Ta [Im-3m], free-standing 0.67 nm thick (111) film, 7 atomic layers by DFT (r2SCAN) (remark: this method missed its lab check on elements' work functions; magnetic here, unlike the bulk, perhaps spuriously) → work function 3.85 eV